DFT results

When Ca on Al's site next to Ga on Al's site in wurtzite AlN (P63mc) (charge +1, spin 1, about C1 symmetry, nucleus: Al with 4 N at 1.86 to 1.91 Å, 5.27 Å from the atom with the most spin) is calculated with PBEsol on HSE06 geometries, the e²qQ/h of ²⁷Al is 4.97 MHz and the Voronoi atomic spin population ρ is -0.001 electrons.